We ran GGA-PBE on CsLi6BiO6 (space group R-3m) and found that its bulk modulus is 78 GPa. We ran HSE06 hybrid DFT on a 2D form of chromium thiophosphate (+1% biaxial strain in its plane) and found that its ionization energy is 6.7 eV. We ran GGA-PBE on Mo4GaTe8 (space group F-43m) (remark: doubtful: the average over energy may be far from the value at the Fermi level itself, and can even change the other way) and found that its density of states within about 0.4 eV of the Fermi level is 0.389 states/eV per atom and its spin polarisation near the Fermi level is -24.48 %. When PZT 50/50 (space group R3m) (-1.6% biaxial strain in the (0001) plane) is calculated with GGA-PBEsol, the hole mass (harmonic mean over directions) is 0.599 m_e, the energy relative to the unstrained cell is 6.620 meV/atom and the mean in-plane stress, positive in tension is -4.774 GPa. We ran AM05 on Ba2ScTaO6 (space group P4/mmm) and found that its hole mass (harmonic mean over directions) is 1.562 m_e, its shear modulus (Hill average) is 104.5 GPa, its Young's modulus (Hill average) is 257.3 GPa, its elastic constant C11 is 333.0 GPa and its elastic constant C12 is 87.94 GPa. When HfIr2TiO8 (space group Pm) (at 8 GPa) is calculated with GGA-PBEsol, the volume is 11 Å³/atom. We ran DFT-LDA on HfTaNb2N4 (space group Pmm2) (-1.5% biaxial strain in the (001) plane) and found that its volume is 10 Å³/atom. We ran GW (G0W0 from PBE) on TiPdSn (space group F-43m) (on the lattice of HfPdSn) and found that its calculated band gap is 0.5 eV.